DFT results

crystal; case; method; remark; isotropic ¹⁷O hyperfine constant a_iso [MHz]; principal value of A(¹⁷O) with the smallest magnitude [MHz]; intermediate-magnitude principal value of the ¹⁷O hyperfine tensor [MHz]; ¹⁷O hyperfine coupling A_zz (largest-magnitude principal value) [MHz]
amorphous InGaZnO4; "O atom (neighbours Ga at 1.84 Å (which has 4 O), In at 2.23 Å (4 O), Zn at 2.35 Å (5 O), In at 2.40 Å (6 O); 5.22 Å from the defect) at an O vacancy holding one H (charge 0; as H on metal; the missing O was bonded to 3 In; nearest metals In at 2.0 Å, In at 2.2 Å, In at 2.3 Å, Zn at 3.1 Å and In at 3.1 Å)"; LAK on r2SCAN geometries; "not checked against measurements; a learned potential made the glass; the structure isn't a minimum in HSE06; it may ionize in a larger cell; this form is never the stable one in HSE06"; -39.0; -31.4; -31.4; -54.3